Computed values

r²SCAN run on Mg2Cd3HgTe6 (P-4m2), neutral Mg interstitial, 24-atom cell finished: maximum host-atom displacement Δr_max = 2.690 Å